Simulation summary

## CrMoAs2 in Pmc21, (010) surface, 18.7 Å film
HSEsol results
remark: doubtful: it includes the strain energy of another functional's geometry
surface energy γ: 2.59 J m-2

## Ti2Se3 in R-3c, (10-11) surface, 5.2 Å film
DFT (r2SCAN) results
surface energy γ: 0.48 J m-2

## NbW2 in Cmmm, (100) surface, 6.4 Å thick film
r²SCAN+rVV10 results
remark: doubtful: it includes the strain energy of another functional's geometry
surface energy γ: 4.20 J m-2

## TaAu5 in P-62m, (10-10) surface, 12.8 Å thick film
PET-OMAD-S (machine-learned potential) results
surface energy γ: 1.50 J m-2